Simulation summary

AlCu₂Ru (R-3m, no. 166) by PET-OMat-S (machine-learned potential) -> polycrystalline shear modulus in the Voigt-Reuss-Hill approximation 44.00 GPa, aggregate Young's modulus Y (VRH) 121.3 GPa, C11 283.3 GPa, C12 126.4 GPa, C13 88.26 GPa, C33 328.9 GPa
YCu2Er (Fm-3m) by SevenNet-l3i5 (machine-learned potential) -> polycrystalline shear modulus in the Voigt-Reuss-Hill approximation 24.88 GPa, aggregate Young's modulus Y (VRH) 66.88 GPa, C11 106.8 GPa, C12 53.78 GPa, C44 23.84 GPa, Poisson's ratio (Voigt–Reuss–Hill average) 0.344